{"formula": "PtSSe (S-Pt-Se from the bottom) on PtSe2 bilayer in AbC CbA stacking", "case": "sites lettered from the bottom, anions in capitals, strained to a common lattice", "xc": "DFT (LDA)", "remark": "not checked against measurements", "relative stacking energy (AbC AcB set to zero) [meV per unit cell]": 132.07, "interlayer distance between facing atomic planes [angstrom]": 3.636, "Δφ (electrostatic potential in vacuum, above minus below) [mV]": 558.0}
{"formula": "BN", "sg": "F-43m", "case": "H–Be complex (H_i–Be_B), in its lowest form at each charge", "xc": "DFT (r2SCAN)", "remark": "the pair may not be bound; not checked against measurements", "relaxation volume for q = -2, EF at the VBM [Å^3]": 7.9, "Ω_rel for q = -2 with EF at the conduction-band minimum [Å^3]": 6.9, "minimum dE_f/dε over defect orientations for biaxial tensile strain in the (001) plane, q = -2, EF at the VBM [meV/%]": -312, "largest (most positive) strain derivative of the formation energy among defect orientations, (001) biaxial tension, charge state -2, Fermi level at the valence band maximum [meV/%]": -289, "minimum ∂E_form/∂ε over orientations, uniaxial tension along [110] with lateral relaxation, charge state -2, Fermi level at Ev [meV/%]": -189, "formation energy change per unit tensile strain under [110] uniaxial stress, highest value over orientations, q = -2, EF at the valence band maximum [meV/%]": -125}
{"formula": "dissociation of adsorbed RuH2(PF3)4 into RuH(PF3)4* and H* on Al-terminated RuAl(100) bearing 2.5 CH3 per nm²", "case": "1.61 nm² cell", "xc": "rev-vdW-DF2", "remark": "this method missed its lab check on clean surfaces' barriers; any barrier to entering the layer is left out; only an estimate, as no saddle converged", "transition-state energy referenced to the vapor-phase reactant [eV]": -0.71}
{"formula": "acetic acid adsorbed on GaAs(100)-(2×2), ending in As dimers with one H each", "case": "coverage 0.78 per nm², intact", "xc": "HSE06-D3//r2SCAN+rVV10", "remark": "not checked against measurements", "adsorption energy E_ads (negative = exothermic) [eV]": -0.62}
{"formula": "F-43m InSb containing 4.5×10²⁰ cm⁻³ of As_Sb defects (3.12% of Sb sites)", "case": "periodic array of neutral dopants, at the undoped r2SCAN+rVV10 lattice, no spin-orbit coupling", "xc": "LAK on r2SCAN geometries", "remark": "not checked against measurements", "dopant-induced VB edge shift (host-core reference) [eV]": -0.018, "spectral weight retained by the valence band edge [%]": 99, "percentage contribution of arsenic to the valence band maximum (VBM) [%]": 1.2, "dopant-induced CB edge shift (host-core reference) [eV]": -0.081, "spectral weight retained by the conduction band edge [%]": 96, "CBM weight on As [%]": 2.0}
{"formula": "adsorbate-free W(110)", "case": "C atom (in C5H5; bonded to H and 2 C, and to W of the surface; C-C 1.47 to 1.48 Å, C-surface W 2.36 Å; one of 2 alike) of the adsorbed product of the step CoCp2 → Co(C5H5)* + C5H5*, coverage 0.88 per nm²", "xc": "PBEsol ΔSCF on r2SCAN+rVV10 geometries", "remark": "its lab check passed, but had no case like this; the product may have lower forms", "binding energy of the C 1s photoemission line (zero at the Fermi level, calibrated using one measured line) [eV]": 284.36}
{"formula": "the reaction Rh(C2H4)2(Cp)* → Rh(C2H4)2* + (Cp)* on Rh(211) precovered with 7.9 O per nm²", "case": "1.78 nm² cell", "xc": "RPBE//rev-vdW-DF2", "remark": "the layer rearranges into a higher form than its reference, and a lower one may exist; an adsorbate's ring lies on the surface, and has nearly left its metal; an adsorbed state may be short-lived; only an estimate, as no saddle converged; the reactant is unbound in this method, so this means little", "activation barrier relative to the adsorbed reactant [eV]": 0.28}
{"formula": "InP", "case": "P–Be complex (P_In–Be_In), charge 0, Cs symmetry, local vibrational mode: the 11th highest of 13 found about its light atoms, in a phonon gap", "xc": "DFT (r2SCAN)", "remark": "further local modes may be missing", "kinetic energy fraction of the mode localized on an In atom near the defect": 0.02}
{"formula": "InF3 (01-12) surface", "case": "ligand transfer F* + AlCl(CH3)2 → CH3* + AlFCl(CH3), which hands CH3 to a top In atom (originally bonded to 6 F; already with 1 CH3 in place of as many F), 1.17 nm² cell", "xc": "rev-vdW-DF2//r2SCAN+rVV10", "remark": "r2SCAN+rVV10 missed its lab check on barriers; a higher saddle may lie on the way; a lower path may exist; other bonds change too; the barrier may be largely the molecule's release from another site", "reverse activation barrier relative to the adsorbed products [eV]": 2.19, "maximum energy climb along the path through desorption, from any state to a later one [eV]": 2.53}
{"formula": "Ni(tmeda)Cl2* + Al(CH3)3* → Ni(tmeda)Cl* + Al(CH3)3Cl* over Al-terminated NiAl(100)", "case": "tmeda: tetramethylethylenediamine", "xc": "r2SCAN+rVV10//rev-vdW-DF2", "remark": "the same calculation in rev-vdW-DF2 missed its lab check; the barrier may be far too high, as the path may not begin at the reactant's lowest pose; only an estimate, as no saddle converged", "activation barrier with respect to the separately adsorbed reactants [eV]": 0.38}
{"formula": "amorphous In-Ga-Zn-O (In:Ga:Zn = 1:4:1)", "case": "O atom (bonded to 3 Ga; 2.77 Å from the defect) at an O vacancy holding one H (charge -1; as H on metal; the missing O was bonded to 2 Ga and 1 Zn; nearest metals Zn at 1.6 Å, Ga at 1.7 Å, Ga at 1.9 Å, Ga at 3.2 Å and Ga at 3.2 Å)", "xc": "LAK on r2SCAN geometries", "remark": "such values missed their lab check; a learned potential made the glass; metals trap two of the electrons, and in HSE06 such forms are almost never as stable as charge +1", "electric quadrupole coupling constant C_Q of the O-17 nucleus [MHz]": 5.75}
{"formula": "gaseous BH3(py)", "case": "name: trihydrido(pyridine)boron", "xc": "binary-encounter-Bethe (BEB) theory on G0W0 levels//ωB97X-D3(BJ)", "remark": "not checked against measurements", "total EI cross section (10 eV) [Å²]": 0.0115, "total EI cross section (12 eV) [Å²]": 0.732, "total EI cross section (15 eV) [Å²]": 2.52, "total EI cross section (20 eV) [Å²]": 6.00, "total EI cross section (30 eV) [Å²]": 11.2, "total EI cross section (50 eV) [Å²]": 15.4}
{"formula": "Mg-Sn co-doped h-BN-like GaN (16.7% Mg, 16.7% Sn of cation sites), constrained to be planar", "case": "stress-free, one quasi-random Ga32Mg8Sn8N48 cell", "xc": "HSE06 on r2SCAN+rVV10 geometries", "remark": "not checked against measurements", "total energy relative to the wurtzite structure [meV per formula unit]": 352.7}
{"formula": "the transition state of the gas-phase protolysis SiH(CH3)3 + PH3 → CH3SiH(CH3)PH2 + CH4", "case": "singlet path", "xc": "ωB97X-D3(BJ)", "imaginary frequency magnitude [cm⁻¹]": 1137, "d(Si–H) of the additional bond between the reactants [angstrom]": 1.71, "MBO of the extra Si–H bond between the two reactants": 0.26, "Hirshfeld group charge Q of the atoms originating from the first reactant [e]": 0.18}
{"formula": "amorphous indium-zinc oxide (1:2 In:Zn)", "case": "O atom (bonded to 2 In and 2 Zn; 3.21 Å from the defect) at interstitial H (charge -1; as H on metal; nearest metals Zn at 1.7 Å, Zn at 1.8 Å, In at 2.9 Å, Zn at 3.0 Å and Zn at 3.2 Å)", "xc": "HSE06 on r2SCAN geometries", "remark": "such values missed their lab check; a learned potential made the glass; usually not the lowest form at this charge", "electric quadrupole coupling constant C_Q of the O-17 nucleus [MHz]": 1.24}
{"formula": "polar orthorhombic ZrO2 (space group Pca2_1) with 3.12% of the cations replaced by Ca and 3.12% by W", "case": "stress-free, one quasi-random Zr30CaWO64 cell, uniform polarization reversal with oxygen crossing the cation planes, through Pbcm", "xc": "DFT (LDA)", "remark": "the same calculation in r2SCAN+rVV10 missed its lab check; real films switch at far lower fields", "intrinsic Ec from the steepest slope of the path (forward) [MV/cm]": 15.0, "intrinsic coercive field from the maximum slope of the switching path, backward [MV/cm]": 16.0}
{"formula": "CoH(PF3)4(ads) → Co(PF3)4(ads) + H(ads) on Si-terminated CoSi2(111) at an H precoverage of 8.1 nm⁻²", "case": "1.49 nm² cell", "xc": "RPBE//rev-vdW-DF2", "remark": "the layer has a lower arrangement that the search missed", "transition-state energy referenced to the vapor-phase reactant [eV]": 0.76, "transition-state energy relative to that on the clean surface, both referenced to the gas phase [eV]": -0.84}
{"formula": "interstitial carbon near the interface between nitrided SiO2 and 4H-SiC(11-20)", "case": "0.9 Å into the amorphous SiO2 from interface 2, bonded to 1 N at charge +2, bonded to 1 H + 1 O + 2 Si at charge -2", "xc": "hybrid DFT (HSE06)", "remark": "one site in one model; one charge is only metastable; this method missed its lab check; includes rebonding", "optical transition level for charge +2 → +1 above EV of 4H-SiC [eV]": 1.93, "structural relaxation energy after vertical charging, q = +2 to q = +1 [eV]": 1.95, "ΔQ between the relaxed geometries of charge states +2 and +1 [amu^½ Å]": 11.7}
{"formula": "low-cristobalite SiO2(101) (single-silanol coverage: 4.9 nm⁻²)", "case": "band of the Si-O stretch of OH bonded to Hf and Si (one mode per cell) at the reacting site before the step O-HfI3* + H2S → O-HfI2(SH)* + HI (earlier: HfI4 binds at O-H and loses I as HI), 1.6 nm² cell", "xc": "r2SCAN+rVV10", "remark": "such values missed their lab check in r2SCAN+rVV10; less sure, as it couples to atoms that were held", "harmonic vibrational frequency [cm⁻¹]": 817, "harmonic wavenumber after deuteration (H → D) [cm⁻¹]": 803}
{"formula": "freestanding (001)-oriented tetragonal HfO2 (P42/nmc) thin film with a thickness of 6 cation layers", "case": "indexed on a 3.6 × 3.6 × 5.2 Å cell, with 2 HF taken up on each face per 25 Å² cell", "xc": "PBEsol on r2SCAN+rVV10 geometries", "remark": "not checked against measurements; the bare film is only metastable; it may have no barrier to the lower form; only metastable", "integral adsorption energy per HF, starting from the uncovered film (negative for exothermic uptake) [eV]": -1.576}
{"formula": "rutile GeO2", "sg": "P42/mnm", "case": "Ge-site La (La_Ge)", "xc": "DFT (r2SCAN)", "closest lanthanum–oxygen distance, charge state 0 [angstrom]": 2.12, "lanthanum displacement from the lattice site in the 0 charge state [angstrom]": 0.48, "closest lanthanum–oxygen distance, charge state -1 [angstrom]": 2.16, "lanthanum displacement from the lattice site in the -1 charge state [angstrom]": 0.42}
{"formula": "the reaction H2O* + O* → 2 OH* on Si/Ti-terminated C54-TiSi2(131) (axes a < b < c)", "xc": "rev-vdW-DF2", "remark": "not checked against measurements", "energy change of the surface reaction, each species adsorbed on its own [eV]": -0.01}
{"formula": "Si(NH2)2(OH)-OSiH3 + H2F3⁻ reaction in water (Si–O cleavage, silicon oxynitride cluster model)", "case": "3 further explicit waters, etchant at 1 mol/L, associative path", "xc": "ωB97M-V/SMD//B3LYP-D4", "remark": "this method missed its lab check", "E_elec(RC) rel. to isolated reactants [kJ/mol]": -68.4, "electronic energy of the first transition state (Si-F bond formation) relative to the separated reactants [kJ/mol]": -53.5, "electronic energy ΔE of the first intermediate (an adduct) with the separated reactants as zero [kJ/mol]": -123.1, "TS2 electronic energy (H transfer, vs. free reactants) [kJ/mol]": -82.4, "Eel(INT2, adduct) − Eel(separated reactants) [kJ/mol]": -120.5, "Eel(TS3, Si–F forming) − Eel(separated reactants) [kJ/mol]": -107.0}
{"formula": "gaseous FeNi2(acac)3(hfac)4", "case": "from the crystal with space group P21, 2 formula units per primitive cell, an ordered model of a disordered crystal", "xc": "r2SCAN on an unrelaxed geometry taken from a crystal", "E(S = 7/2) − E(S = 9/2) [kJ/mol]": 81, "E(S = 5/2) − E(S = 9/2) [kJ/mol]": 83, "energy of the broken-symmetry S = 3/2 state relative to the S = 9/2 state [kJ/mol]": 84.0, "energy of the broken-symmetry S = 1/2 state relative to the S = 9/2 state [kJ/mol]": 161.0, "E(S = 11/2) − E(S = 9/2) [kJ/mol]": 243}